Calculated properties

the gas-phase dissociative ionization e⁻ + InHFCl → InFCl + H⁺ + 2 e⁻ by PBE0-D3(BJ)//ωB97X-D3(BJ) (remark: not checked against measurements) => minimum energy thermochemically required for the reaction at 0 K 16.38 eV
amorphous HfO2 with 6.7 OH per nm², surface Hf atom (bonded to 6 O, and to F of the adsorbate; 3.1 Å below the adsorbate-free surface's top heavy atom) beside intact adsorbed SiF4, coverage 0.84 per nm² by r2SCAN on r2SCAN+rVV10 geometries (remark: one small patch, and a learned potential made the glass) => Q_Bader of Hf (ground state) 2.70 e, Bader charge on Hf in the core-hole state, including the charge of the hole 2.85 e
CuAl2 (space group I4/mcm), Ag migration by the vacancy mechanism, on Al's site, paired with a vacancy of Al by PBEsol on r2SCAN geometries (remark: not checked against measurements; activation energies built on it missed their lab check) => migration energy in the (110) plane 0.80 eV, upper limit on the migration energy for diffusion in all three dimensions 1.21 eV, highest transition-state energy among the impurity hops, referenced to the ground-state impurity–vacancy complex 0.87 eV
reaction Rh(acac)(CO)2* + H* → Rh(CO)2* + Hacac* on Rh(111), Hacac: acetylacetone (enol), acac: acetylacetonate by RPBE//rev-vdW-DF2 (remark: this method puts whole depositions too far uphill) => Δ_rE for separately adsorbed species 0.48 eV
gas-phase electron-impact dissociative ionization BCl₂(PH₃) + e⁻ → PH₃⁺ + BCl₂ + 2e⁻ by B2GP-PLYP-D3(BJ)//ωB97X-D3(BJ) (remark: not checked against measurements) => minimum energy thermochemically required for the reaction at 0 K 10.55 eV
CF₃COOH on F- and NH-terminated β-Si₃N₄(0001) (6.0 and 6.0 per nm², respectively), molecular adsorption, coverage 0.67 nm⁻² by RPBE-D3//r2SCAN+rVV10 (remark: not checked against measurements) => binding energy to the surface (negative if bound) -0.48 eV
N on O's site in amorphous InGaZnO4, at an O site originally bonded to Ga at 1.83 Å, Ga at 1.85 Å, Zn at 1.96 Å by HSE06 (relaxed in HSE06) (remark: a learned potential made the glass; not checked against measurements, and a related check on crystals missed; one site in one model) => charge-state transition level (+/0) under the CBM 1.38 eV, charge-state transition level (0/-) under the CBM 0.58 eV, charge-state transition level (+/-) referenced to the VBM 1.65 eV, charge-state transition level (+/0) referenced to the VBM 1.25 eV, charge-state transition level (0/-) referenced to the VBM 2.05 eV
amorphous In-Ga-Zn oxide (In:Ga:Zn = 1:3:2), O atom (bonded to 3 In and 1 Zn; 3.88 Å from the defect) at an O vacancy holding one H (charge -1; as H on metal; the missing O was bonded to 1 In, 1 Ga and 2 Zn; nearest metals Zn at 1.4 Å, Ga at 1.6 Å, Zn at 2.3 Å, In at 2.4 Å and Ga at 3.4 Å) by r2SCAN meta-GGA (remark: such values missed their lab check; a learned potential made the glass; it may ionize in a larger cell; metals trap two of the electrons, and in HSE06 such forms are almost never as stable as charge +1) => C_Q (e²qQ/h) of ¹⁷O 1.64 MHz, η_Q 0.43
gaseous Si, name: silicon atom by ωB97M-V//ωB97X-D3(BJ) (remark: not checked against measurements) => adiabatic ionization energy (AIE) 7.90 eV
Ru(dmbd)(CO)3 adsorbed on Ru(0001) precovered with 1.3 dmbd per nm², 1.59 nm² cell, dmbd: 2,3-dimethylbutadiene by rev-vdW-DF2 (remark: this method missed its lab check on clean surfaces; a ligand is bound by another atom than usual; an adsorbed state may be short-lived) => change in adsorption energy relative to the clean surface (positive = weaker binding) 0.04 eV
gas-phase DEA pathway from Ga(SiCl₃)Cl₂ to the fragment anion SiCl₃⁻ and its neutral counterpart GaCl₂ by PBE0-D3(BJ)//ωB97X-D3(BJ) (remark: not checked against measurements) => minimum energy thermochemically required for the reaction at 0 K -0.04 eV
Mg and Sn co-doped wurtzite AlN (4.17% and 4.17% of cation sites, respectively), stress-free, Al₄₄Mg₂Sn₂N₄₈ SQS supercell, one configuration by r2SCAN+rVV10 (remark: not checked against measurements) => a lattice parameter 3.129 Å, unit-cell parameter c 5.011 Å